Calculated properties

Formula & Symmetry & Case & Theory & Remark & Result & observed \\
\hline
CdZn$_{5}$S$_{4}$Te$_{2}$ & P3m1, no. 156 & - & HSE & - & electron effective mass 0.18 m_0 & - \\
Al$_{2}$C$_{3}$N$_{6}$ & R$\bar{3}$c, no. 167 & - & r2SCAN+SOC & - & electron effective mass 0.96 m_0 & - \\
In$_{2}$Ga$_{2}$S$_{5}$Se & C2, no. 5 & uniaxially strained by -1.5% along [100] & GGA-PBEsol & - & volume 20.4 Å3/atom & - \\
In$_{3}$BP$_{3}$As & R3m, no. 160 & - & SOGGA & - & enthalpy of formation 0.12 eV/atom & - \\
barium oxide & P4$_{2}$/mnm, no. 136 & - & r²SCAN & - & ΔE relative to the B1 phase 96.32 meV atom⁻¹ & - \\
LaPt$_{2}$Ge$_{2}$ & I4/mmm, no. 139 & - & HSE12 & - & DOS near E$_{F}$ (about ±0.2 eV) 0.416 states/eV per atom & - \\
Hg$_{2}$MgSeTe$_{2}$ & Cm, no. 8 & - & PET-OMat-S (machine-learned potential) & - & lowest optical phonon frequency at Γ (imaginary shown as negative) 22.19 cm^-1; isotropic average of the lattice thermal conductivity tensor at 300 K 0.842 W/(m·K); isotropic average of the lattice thermal conductivity tensor at 300 K in the absence of isotopic disorder 0.844 W/(m·K) & - \\
strontium metaphosphate & P$\bar{3}$1m, no. 162 & - & SCAN+rVV10 & - & enthalpy of formation -2.65 eV/atom & SrP2O6 (phase not stated): formation enthalpy = -587.5 kcal/mol (derived from vapour pressure data, Knudsen effusion) \\
TiSnPtSe$_{6}$ & P3m1, no. 156 & +1.2% (0001) biaxial strain & r2SCAN+D3(BJ) & - & relative change in the (0001) interplanar spacing -1.381 % & - \\
NaAgO$_{2}$ & C2/c, no. 15 & - & AM05 & - & calculated minimum vertical band gap 1.555 eV & - \\
V$_{2}$TaSn & Cmcm, no. 63 & - & r²SCAN & without LO-TO splitting & maximum zone-center phonon frequency (no LO-TO splitting) 285 cm^-1 & - \\
Zr6PtPd & Pm-3 & - & GGA-PBEsol & - & lowest optical phonon frequency at Γ (imaginary shown as negative) 96.07 cm^-1; electron-phonon mass enhancement parameter λ 1.048; electron mean free path at 300 K 1.587 nm & - \\